{"compound": "Ca2Cu2Sn", "space_group": "C2/c", "system": "(010) surface, 5.6 Å film", "method": "MACE-MPA-0 (machine-learned potential)", "surface energy [J/m²]": 0.61}